{"compound": "gallium zinc oxide (amorphous, 2 Ga per 1 Zn)", "system": "Zn atom (neighbours O at 1.98, 1.98, 2.06 and 2.15 Å; nearest metal Ga at 2.82 Å; 2.01 Å from the defect) at an O vacancy (charge +1; the missing O was bonded to 2 Ga and 1 Zn; nearest metals Ga at 1.6 Å, Zn at 2.0 Å, Ga at 2.5 Å, Zn at 2.9 Å and Ga at 3.1 Å)", "method": "LAK on r2SCAN geometries", "remark": "a learned potential made the glass; this form is never the stable one in HSE06", "integrated s spin density within the atom's PAW sphere [electrons]": 0.008, "p-projected spin density integrated over the atomic PAW sphere [electrons]": 0.007, "d spin density integrated over the atom's PAW sphere [electrons]": 0.013}
{"compound": "amorphous phase of In-Ga-Zn-O with 1:2:1 cation stoichiometry", "system": "Ga atom (neighbours O at 1.90, 1.94, 1.96, 1.99 and 2.09 Å; nearest metal In at 2.87 Å; 3.3 Å from the defect) at interstitial H (charge 0; as H on metal; nearest metals Zn at 1.7 Å, Ga at 2.5 Å, Ga at 2.8 Å, Ga at 2.9 Å and In at 2.9 Å)", "method": "LAK on r2SCAN geometries", "remark": "a learned potential made the glass; this form is never the stable one in HSE06", "integrated s spin density within the atom's PAW sphere [electrons]": -0.001, "p-projected spin density integrated over the atomic PAW sphere [electrons]": -0.001, "d spin density integrated over the atom's PAW sphere [electrons]": 0.001}
{"compound": "low-density non-crystalline InGaZnO4 (mass density 5.24 g/cm³)", "system": "In atom (neighbours O at 2.03, 2.12, 2.17 and 2.32 Å; nearest metal Zn at 2.96 Å; 1.89 Å from the defect) with the most spin in its sphere at an O vacancy (charge +1; the missing O was bonded to 1 In and 3 Zn; nearest metals In at 1.9 Å, Zn at 2.3 Å, Zn at 2.3 Å, Zn at 2.5 Å and Ga at 3.8 Å)", "method": "r²SCAN", "remark": "a learned potential made the glass; this form is never the stable one in HSE06", "integrated s spin density within the atom's PAW sphere [electrons]": 0.101, "p-projected spin density integrated over the atomic PAW sphere [electrons]": 0.067, "d spin density integrated over the atom's PAW sphere [electrons]": 0.005}
{"compound": "amorphous In-Ga-Zn oxide (In:Ga:Zn = 1:3:2)", "system": "Ga atom (neighbours O at 1.82, 1.84, 1.87 and 1.89 Å; nearest metal Zn at 2.96 Å; 6.97 Å from the defect) at an O vacancy (charge +1; the missing O was bonded to 2 Ga and 1 Zn; nearest metals Zn at 2.0 Å, Ga at 2.3 Å, Ga at 2.4 Å, Ga at 3.0 Å and In at 3.4 Å)", "method": "r²SCAN", "remark": "a learned potential made the glass; this form is never the stable one in HSE06", "integrated s spin density within the atom's PAW sphere [electrons]": 0.002, "p-projected spin density integrated over the atomic PAW sphere [electrons]": 0.001, "d spin density integrated over the atom's PAW sphere [electrons]": 0.001}
{"compound": "gallium zinc oxide (amorphous, 1 Ga per 2 Zn)", "system": "Ga atom (neighbours O at 1.79, 1.81 and 1.83 Å; nearest metal Zn at 3.04 Å; 1.88 Å from the defect) at an O vacancy (charge +1; the missing O was bonded to 1 Ga and 2 Zn; nearest metals Zn at 1.7 Å, Ga at 1.9 Å, Zn at 2.5 Å, Zn at 3.4 Å and Zn at 3.4 Å)", "method": "r²SCAN", "remark": "a learned potential made the glass; this form is never the stable one in HSE06", "integrated s spin density within the atom's PAW sphere [electrons]": 0.028, "p-projected spin density integrated over the atomic PAW sphere [electrons]": 0.067, "d spin density integrated over the atom's PAW sphere [electrons]": 0.013}
{"compound": "gallium zinc oxide (amorphous, 5 Ga per 1 Zn)", "system": "O atom (neighbours Ga at 1.81 Å (which has 4 O), Ga at 1.90 Å (3 O), Ga at 1.97 Å (5 O); 3.77 Å from the defect) at an O vacancy holding one H (charge 0; as H on metal; the missing O was bonded to 3 Ga; nearest metals Ga at 1.8 Å, Ga at 1.9 Å, Ga at 2.8 Å, Ga at 2.9 Å and Zn at 3.4 Å)", "method": "HSE06 on r2SCAN geometries", "remark": "a learned potential made the glass; the structure isn't a minimum in HSE06; this form is never the stable one in HSE06", "integrated s spin density within the atom's PAW sphere [electrons]": 0.010, "p-projected spin density integrated over the atomic PAW sphere [electrons]": 0.077}
{"compound": "amorphous Ga2O3 (a-Ga2O3)", "system": "Ga atom (neighbours O at 1.91, 1.98, 2.01, 2.03 and 2.29 Å; nearest metal Ga at 2.81 Å; 1.71 Å from the defect) with the most spin in its sphere at an O vacancy (charge +1; the missing O was bonded to 3 Ga; nearest metals Ga at 1.7 Å, Ga at 2.0 Å, Ga at 2.8 Å, Ga at 3.1 Å and Ga at 3.4 Å)", "method": "LAK on r2SCAN geometries", "remark": "a learned potential made the glass; it may ionize in a larger cell; this form is never the stable one in HSE06", "integrated s spin density within the atom's PAW sphere [electrons]": 0.083, "p-projected spin density integrated over the atomic PAW sphere [electrons]": 0.048, "d spin density integrated over the atom's PAW sphere [electrons]": 0.006}
{"compound": "amorphous In-Ga-Zn oxide (In:Ga:Zn = 2:3:1)", "system": "Zn atom (neighbours O at 1.99, 2.01, 2.03 and 2.10 Å; H at 1.86 Å; nearest metal Ga at 2.81 Å; 1.86 Å from the defect) at interstitial H (charge 0; as H on metal; nearest metals Zn at 1.9 Å, Zn at 1.9 Å, In at 2.8 Å, In at 3.0 Å and Ga at 3.2 Å)", "method": "HSE06 on r2SCAN geometries", "remark": "a learned potential made the glass; this form is never the stable one in HSE06", "integrated s spin density within the atom's PAW sphere [electrons]": -0.006, "p-projected spin density integrated over the atomic PAW sphere [electrons]": 0.012, "d spin density integrated over the atom's PAW sphere [electrons]": 0.047}
{"compound": "amorphous phase of In-Ga-Zn-O with 1:1:4 cation stoichiometry", "system": "O atom (neighbours Ga at 1.81 Å (which has 3 O), Zn at 2.02 Å (5 O), In at 2.14 Å (5 O); 2.98 Å from the defect) at an O vacancy (charge +1; the missing O was bonded to 2 Ga and 1 Zn; nearest metals Ga at 1.6 Å, Zn at 1.8 Å, Ga at 2.0 Å, Ga at 3.3 Å and Ga at 3.4 Å)", "method": "r²SCAN", "remark": "a learned potential made the glass; it may ionize in a larger cell; this form is never the stable one in HSE06", "integrated s spin density within the atom's PAW sphere [electrons]": 0.004, "p-projected spin density integrated over the atomic PAW sphere [electrons]": 0.057}
{"compound": "amorphous phase of In-Ga-Zn-O with 1:3:6 cation stoichiometry", "system": "O atom (neighbours Ga at 1.89 Å (which has 4 O), Ga at 1.90 Å (3 O), Zn at 2.22 Å (4 O), Zn at 2.32 Å (5 O); 2.78 Å from the defect) at an O vacancy (charge +1; the missing O was bonded to 2 Ga and 1 Zn; nearest metals Ga at 1.8 Å, Zn at 2.2 Å, Ga at 2.3 Å, Zn at 3.1 Å and Ga at 3.1 Å)", "method": "HSE06 on r2SCAN geometries", "remark": "a learned potential made the glass; it may ionize in a larger cell; this form is never the stable one in HSE06", "integrated s spin density within the atom's PAW sphere [electrons]": 0.010, "p-projected spin density integrated over the atomic PAW sphere [electrons]": 0.063}
{"compound": "amorphous phase of In-Ga-Zn-O with 1:1:2 cation stoichiometry", "system": "O atom (neighbours Zn at 1.94 Å (which has 5 O), Zn at 1.99 Å (4 O), Ga at 2.11 Å (6 O), In at 2.15 Å (5 O); 2.35 Å from the defect) with the most spin in its sphere at interstitial H (charge 0; as H on metal; nearest metals Zn at 1.7 Å, Zn at 1.7 Å, Ga at 2.7 Å, Zn at 3.1 Å and In at 3.2 Å)", "method": "r²SCAN", "remark": "a learned potential made the glass; the structure isn't a minimum in HSE06; this form is never the stable one in HSE06", "integrated s spin density within the atom's PAW sphere [electrons]": 0.006, "p-projected spin density integrated over the atomic PAW sphere [electrons]": 0.168}
{"compound": "amorphous Ga-Zn oxide (Ga:Zn = 1:1)", "system": "Ga atom (neighbours O at 1.81, 1.84, 1.84 and 1.87 Å; nearest metal Ga at 3.00 Å; 4.94 Å from the defect) at an O vacancy (charge +1; the missing O was bonded to 2 Ga and 1 Zn; nearest metals Ga at 1.8 Å, Zn at 2.5 Å, Ga at 2.7 Å, Zn at 3.6 Å and Ga at 3.7 Å)", "method": "HSE06 on r2SCAN geometries", "remark": "a learned potential made the glass; this form is never the stable one in HSE06", "integrated s spin density within the atom's PAW sphere [electrons]": 0.003, "p-projected spin density integrated over the atomic PAW sphere [electrons]": 0.004, "d spin density integrated over the atom's PAW sphere [electrons]": 0.001}
{"compound": "indium zinc oxide (amorphous, 1 In per 1 Zn)", "system": "Zn atom (neighbours O at 1.89, 2.00, 2.05 and 2.06 Å; nearest metal In at 2.77 Å; 2.06 Å from the defect) at an O vacancy (charge +1; the missing O was bonded to 2 In and 1 Zn; nearest metals In at 2.0 Å, Zn at 2.1 Å, In at 2.3 Å, In at 3.1 Å and Zn at 3.8 Å)", "method": "r²SCAN", "remark": "a learned potential made the glass; it may ionize in a larger cell; this form is never the stable one in HSE06", "integrated s spin density within the atom's PAW sphere [electrons]": 0.000, "p-projected spin density integrated over the atomic PAW sphere [electrons]": 0.001, "d spin density integrated over the atom's PAW sphere [electrons]": 0.008}
{"compound": "amorphous In-Ga oxide (In:Ga = 1:2)", "system": "Ga atom (neighbours O at 1.86, 1.95, 2.04 and 2.20 Å; nearest metal In at 2.90 Å; 1.87 Å from the defect) with the most spin in its sphere at an O vacancy holding one H (charge 0; as H on metal; the missing O was bonded to 2 In and 1 Ga; nearest metals In at 1.8 Å, Ga at 1.9 Å, In at 2.4 Å, Ga at 3.2 Å and Ga at 3.3 Å)", "method": "r²SCAN", "remark": "a learned potential made the glass; it may ionize in a larger cell; this form is never the stable one in HSE06", "integrated s spin density within the atom's PAW sphere [electrons]": 0.130, "p-projected spin density integrated over the atomic PAW sphere [electrons]": 0.084, "d spin density integrated over the atom's PAW sphere [electrons]": 0.003}
{"compound": "indium gallium oxide (amorphous, 1 In per 1 Ga)", "system": "In atom (neighbours O at 2.06, 2.07, 2.10 and 2.12 Å; nearest metal Ga at 3.18 Å; 2.13 Å from the defect) at an O vacancy (charge +1; the missing O was bonded to 2 In and 1 Ga; nearest metals Ga at 2.0 Å, In at 2.1 Å, In at 2.2 Å, Ga at 3.7 Å and In at 3.7 Å)", "method": "HSE06 on r2SCAN geometries", "remark": "a learned potential made the glass; this form is never the stable one in HSE06", "integrated s spin density within the atom's PAW sphere [electrons]": 0.036, "p-projected spin density integrated over the atomic PAW sphere [electrons]": 0.020, "d spin density integrated over the atom's PAW sphere [electrons]": 0.009}
{"compound": "amorphous Ga-Zn oxide (Ga:Zn = 1:5)", "system": "O atom (neighbours Ga at 1.85 Å (which has 3 O), Zn at 1.97 Å (4 O), Zn at 2.03 Å (4 O), Zn at 2.20 Å (5 O); 2.97 Å from the defect) at an O vacancy (charge +1; the missing O was bonded to 1 Ga and 3 Zn; nearest metals Ga at 1.5 Å, Zn at 1.9 Å, Zn at 2.2 Å, Zn at 2.3 Å and Zn at 3.4 Å)", "method": "r²SCAN", "remark": "a learned potential made the glass; this form is never the stable one in HSE06", "integrated s spin density within the atom's PAW sphere [electrons]": 0.003, "p-projected spin density integrated over the atomic PAW sphere [electrons]": 0.072}
{"compound": "amorphous phase of In-Ga-Zn-O with 1:4:1 cation stoichiometry", "system": "O atom (neighbours Ga at 1.90 Å (which has 4 O), In at 2.15 Å (5 O), In at 2.15 Å (4 O), Zn at 2.21 Å (5 O); 2.62 Å from the defect) at an O vacancy (charge +1; the missing O was bonded to 1 In and 2 Ga; nearest metals In at 1.4 Å, Ga at 1.8 Å, Ga at 3.2 Å, Ga at 3.3 Å and Ga at 3.4 Å)", "method": "HSE06 on r2SCAN geometries", "remark": "a learned potential made the glass; this form is never the stable one in HSE06", "integrated s spin density within the atom's PAW sphere [electrons]": 0.005, "p-projected spin density integrated over the atomic PAW sphere [electrons]": 0.057}
{"compound": "amorphous phase of In-Ga-Zn-O with 2:1:3 cation stoichiometry", "system": "O atom (neighbours Ga at 1.97 Å (which has 4 O), Zn at 1.98 Å (3 O), Zn at 1.98 Å (4 O), Zn at 2.06 Å (4 O); 2.48 Å from the defect) at an O vacancy (charge +1; the missing O was bonded to 2 In, 1 Ga and 1 Zn; nearest metals In at 1.9 Å, Zn at 2.2 Å, Ga at 2.3 Å, In at 2.8 Å and Zn at 3.7 Å)", "method": "LAK on r2SCAN geometries", "remark": "a learned potential made the glass; this form is never the stable one in HSE06", "integrated s spin density within the atom's PAW sphere [electrons]": 0.005, "p-projected spin density integrated over the atomic PAW sphere [electrons]": 0.047}
{"compound": "amorphous phase of In-Ga-Zn-O with 2:1:2 cation stoichiometry", "system": "O atom (neighbours Ga at 1.97 Å (which has 5 O), Ga at 2.07 Å (4 O), Zn at 2.14 Å (4 O), In at 2.14 Å (4 O); 2.35 Å from the defect) with the most spin in its sphere at an O vacancy (charge +1; the missing O was bonded to 1 In, 1 Ga and 1 Zn; nearest metals Ga at 1.7 Å, Zn at 1.9 Å, In at 2.1 Å, Zn at 3.3 Å and In at 3.4 Å)", "method": "r²SCAN", "remark": "a learned potential made the glass; this form is never the stable one in HSE06", "integrated s spin density within the atom's PAW sphere [electrons]": 0.011, "p-projected spin density integrated over the atomic PAW sphere [electrons]": 0.077}
{"compound": "amorphous phase of In-Ga-Zn-O with 3:2:1 cation stoichiometry", "system": "In atom (neighbours O at 2.13, 2.17, 2.23, 2.25, 2.27 and 2.29 Å; nearest metal Ga at 3.16 Å; 5.07 Å from the defect) at an O vacancy (charge +1; the missing O was bonded to 1 In, 2 Ga and 1 Zn; nearest metals In at 2.0 Å, Ga at 2.0 Å, Zn at 2.5 Å, Ga at 2.5 Å and Ga at 3.5 Å)", "method": "r²SCAN", "remark": "a learned potential made the glass; this form is never the stable one in HSE06", "integrated s spin density within the atom's PAW sphere [electrons]": 0.001, "p-projected spin density integrated over the atomic PAW sphere [electrons]": 0.000, "d spin density integrated over the atom's PAW sphere [electrons]": 0.001}
{"compound": "amorphous In-Zn oxide (In:Zn = 5:1)", "system": "O atom (neighbours In at 2.18 Å (which has 5 O), In at 2.19 Å (6 O), In at 2.25 Å (5 O), In at 2.42 Å (6 O); 3.49 Å from the defect) at an O vacancy (charge +1; the missing O was bonded to 1 In and 2 Zn; nearest metals Zn at 1.8 Å, In at 2.0 Å, Zn at 2.3 Å, In at 3.1 Å and In at 3.6 Å)", "method": "r²SCAN", "remark": "a learned potential made the glass; it may ionize in a larger cell; this form is never the stable one in HSE06", "integrated s spin density within the atom's PAW sphere [electrons]": 0.004, "p-projected spin density integrated over the atomic PAW sphere [electrons]": 0.050}
{"compound": "indium zinc oxide (amorphous, 1 In per 5 Zn)", "system": "O atom (neighbours Zn at 2.02 Å (which has 4 O), Zn at 2.11 Å (3 O), In at 2.21 Å (5 O), In at 2.29 Å (5 O); 2.33 Å from the defect) at an O vacancy (charge +1; the missing O was bonded to 1 In and 3 Zn; nearest metals Zn at 1.7 Å, Zn at 2.3 Å, Zn at 2.4 Å, In at 2.6 Å and Zn at 3.3 Å)", "method": "HSE06 on r2SCAN geometries", "remark": "a learned potential made the glass; this form is never the stable one in HSE06", "integrated s spin density within the atom's PAW sphere [electrons]": 0.010, "p-projected spin density integrated over the atomic PAW sphere [electrons]": 0.085}
{"compound": "amorphous phase of In-Ga-Zn-O with 4:1:1 cation stoichiometry", "system": "In atom (neighbours O at 2.07, 2.11, 2.13, 2.17, 2.19 and 2.47 Å; nearest metal In at 3.23 Å; 5.08 Å from the defect) at an O vacancy holding one H (charge 0; as H on metal; the missing O was bonded to 3 In and 1 Zn; nearest metals In at 1.9 Å, Ga at 1.9 Å, In at 2.5 Å, In at 3.0 Å and Zn at 3.0 Å)", "method": "HSE06 on r2SCAN geometries", "remark": "a learned potential made the glass; the structure isn't a minimum in HSE06; it may ionize in a larger cell; this form is never the stable one in HSE06", "integrated s spin density within the atom's PAW sphere [electrons]": 0.001, "p-projected spin density integrated over the atomic PAW sphere [electrons]": 0.000, "d spin density integrated over the atom's PAW sphere [electrons]": 0.000}